crystal & symmetry & theory & result \\
\hline
TiSn2O6 & P42/mnm & r2SCAN & ΔE$_f$ -2.32 eV atom⁻¹ \\
Y$_3$Bi$_2$Te & I4/mmm & Ziman's formula (on r²SCAN's electron-phonon coupling, with PBEsol's spin-orbit correction) & phonon-limited TCR at 300 K (r2SCAN, including any SOC correction) 0.348 % per K \\